Simulation summary

amorphous SiO2 bearing 2.1 trimethylsiloxy (OSiMe3) groups and 2.1 OH groups per nm², recoil ejection of OH from the surface, kick along the outward normal to the group OH as a whole, which has 1 O-Si bond to the surface and whose O lies 4.09 Å below the highest atom, 1.45 nm² cell at 0 K by r2SCAN molecular dynamics (remark: not checked against measurements; may be off, as the trajectory didn't conserve energy well; a learned potential made the glass; the threshold for a recoil of one of its atoms alone could be quite different) -> Eth for recoil ejection 8.11 eV, threshold recoil energy as a multiple of the removal energy without relaxation 1.34
initially bare Mo(100), then modified (added Cl: 20.2 per nm²), recoil ejection of Cl from the surface, kick along the outward normal to the Cl atom, which has 1 Cl-Mo bond to the surface and lies 2.27 Å below the highest atom, 0.79 nm² cell at 0 K by r2SCAN molecular dynamics (remark: this method missed its lab check on differences between elements' cohesive energies; it probably has to squeeze past another atom) -> Eth for recoil ejection 5.29 eV, threshold recoil energy as a multiple of the removal energy without relaxation 1.43
initially bare Ge(100), with buckled dimers (p(2×2)), then modified (added Br: 6.3 per nm²), recoil ejection of Br from the surface, kick along the outward normal to the Br atom, which has 1 Br-Ge bond to the surface and is outermost, 1.28 nm² cell at 0 K by r2SCAN molecular dynamics (remark: this method missed its lab check on differences between elements' cohesive energies) -> Eth for recoil ejection 3.75 eV, threshold recoil energy as a multiple of the removal energy without relaxation 1.19
amorphous HfO2 with 6.7 OH per nm², then modified (added HCl: 0.8 per nm²), recoil ejection of H2O from the surface, kick along the outward normal to the group H2O as a whole, which has 1 O-Hf bond to the surface and whose O lies 0.73 Å below the highest atom, 1.19 nm² cell at 0 K by r2SCAN molecular dynamics (remark: not checked against measurements; may be off, as the trajectory didn't conserve energy well; a learned potential made the glass; the threshold for a recoil of one of its atoms alone could be quite different) -> Eth for recoil ejection 1.88 eV, threshold recoil energy as a multiple of the removal energy without relaxation 0.84